Simulation summary

## Pb4Cd2S3Se3 [C2/m], +2.25% uniaxial strain along [010], other dimensions held
HSE results
computed energy band gap: 0.98 eV

## orthorhombic YBi$_{3}$O$_{4}$Se$_{2}$ [No. 38], under biaxial strain of +1% in the (001) plane
r²SCAN results
energy difference ΔE with respect to the unstrained lattice: 2.534 meV per atom
mean in-plane stress σ$_{∥}$ (positive = tensile): 2.131 GPa

## tetragonal W$_{5}$Al [No. 123]
DFT-LDA results
computed energy band gap: 0.00 eV

## Zr4GaN3 [Pm-3m]
DFT-LDA results
volume: 13.4 Å^3/atom

## LiFeZr₂O₆ [R3]
vdW-DF-cx+U results
remark: doubtful
effective mass of electrons: 4.25 m_e

## NbW3Se7Te [P3m1]
r2SCAN+D3(BJ) results
lattice parameter along the a axis: 3.366 angstrom
c-axis lattice parameter: 26.17 angstrom
D$_{calc}$: 8.568 g cm⁻³
mean NN distance: 2.562 angstrom

## orthorhombic V$_{2}$BC [No. 38]
r²SCAN results
remark: without LO-TO splitting
highest optical phonon frequency at Γ: 667 cm⁻¹

## rhombohedral CsSbCl$_{6}$ [No. 148], +2.4% (0001) biaxial strain, out-of-plane dimension fixed
r2SCAN+D3(BJ)-ATM results
remark: without LO-TO splitting
highest optical phonon frequency at Γ: 323 cm⁻¹

## monoclinic Sn$_{2}$Ge$_{2}$Se$_{3}$Te [No. 6]
rVV10 results
compression modulus: 26 GPa

## Mg2ZnCdHf2O8 [Imm2]
r2SCAN+D3(BJ)-ATM results
formation energy: -2.86 eV per atom

## Al5P4Sb [Imm2]
PET-MAD-S 1.6 (machine-learned potential) results
min. optical phonon freq. at Γ (imag. as negative): 73.94 cm⁻¹
orientation-averaged phonon thermal conductivity at 300 K: 29.33 W/m·K
orientation-averaged phonon thermal conductivity at 300 K for isotopically pure material: 29.59 W/m·K

## tetragonal MnTe [No. 119]
DFT-LDA results
largest single-site spin moment (m$_{max}$): 4.444 μ_B
experiment: MnTe (NiAs type, P63/mmc): ordered moment 5 μB (for Mn)